Ba2 O6 Sn1 Ti1 [P4/mmm]; PBEsol+U; electron effective mass m* 0.40 mₑ
Al4 C2 S1 Se1 [I-4]; optB88-vdW; electron effective mass m* 0.32 mₑ
trigonal Se [P3121], shear strain of +4.5% between the [11-20] and [0001] directions; mBJ; electron effective mass m* 0.42 mₑ
zinc-blende BeS [F-43m], +1% biaxial strain in the (001) plane; HSE06; electron effective mass m* 0.36 mₑ
F1 K3 Te1 [Pm-3m]; WC; electron effective mass m* 0.27 mₑ
H6InGaN2F6 [Cm], -1% biaxial strain in the (001) plane; r²SCAN; electron effective mass m* 0.55 mₑ
CH3BrClF [Pnma]; rVV10 (remark: doubtful); electron effective mass m* 2.19 mₑ
H2 La2 S1 Te1 [P-3m1], under uniaxial strain of +2% in the [1-100] direction; MVS; electron effective mass m* 0.40 mₑ
Mg5 Se4 Te1 [Immm]; HSE06 (remark: doubtful); electron effective mass m* 0.28 mₑ
Al2WO6 [P-31m]; TASK; electron effective mass m* 2.07 mₑ
Al2 I1 Na1 S3 [Cm]; r²SCAN (remark: doubtful); electron effective mass m* 0.42 mₑ
Li2 Mg1 Si1 Te4 [I-42m]; PBEsol; electron effective mass m* 0.34 mₑ